First-principles data

DFT (r2SCAN) predicts that the S-doped Σ17(530)[001] symmetric tilt grain boundary in bcc Mo (interstitial segregant, 3.46 atoms/nm² of boundary) (remark: the solute changed the boundary's structure) has a shortest S-Mo distance of 2.34 Å, a Bader charge of the S solute of -1.24 e and an expansion normal to the boundary, relative to the clean one of 0.31 Å.